Within r2SCAN+rVV10, HF-exposed fluorinated α-Al2O3(0001) (starting surface 15.3 bridging F/nm², HF uptake 2.9 per nm²) (1.37 nm² slab cell) (remark: a rebuilt layer, which a real surface needn't reach; from a provisional projection) is found to have a mean F-Al ICOHP (added F bonded to 2 Al) of -4.95 eV and a mean F-Al bond order ICOBI (added F bonded to 2 Al) of 0.35.
the acid dissociation [ScCl2(H2O)5]⁺(aq) ⇌ [ScCl2(OH)(H2O)3](aq) + H2O + H⁺(aq) was studied in ωB97M-V/SMD//B3LYP-D4 with 12 explicit outer waters plus a DLPNO-CCSD(T) correction found without them (remark: the same calculation in ωB97M-V/SMD missed its lab check; the method's mean absolute error on like measurements is 1.9 log units; a species may have a lower form), where its pKa at 25 °C equals 6.3.